Computed values

1. lone Zr adatom at a step of Mo(110) whose edge runs along a close-packed row: transition-state theory on r2SCAN+rVV10 (remark: this method missed its lab check on barriers; the slab's magnetism may be an artefact) rate constant k(25 °C) per path for descent of the step by hopping 4.6e-13 s⁻¹, rate constant k(100 °C) per path for descent of the step by hopping 4.5e-08 s⁻¹, rate constant k(250 °C) per path for descent of the step by hopping 0.022 s⁻¹, rate constant k(400 °C) per path for descent of the step by hopping 30 s⁻¹